Computed values

Q: What does r2SCAN+rVV10 give for Ba<sub>3</sub>YInS<sub>6</sub> (barium yttrium indium sulfide) (space group R-3c, rhombohedral) (at 600 K)?
A: The frequency at 50% cumulative lattice thermal conductivity for 100 nm grains is 46 cm-1 and the frequency at 90% cumulative lattice thermal conductivity for 100 nm grains is 165 cm-1.

Task: estimate the r2SCAN result for baddeleyite-type titanium dioxide (at 300 K).
Answer: frequency at 50% cumulative lattice thermal conductivity for 100 nm grains 153 cm-1 and frequency at 90% cumulative lattice thermal conductivity for 100 nm grains 375 cm-1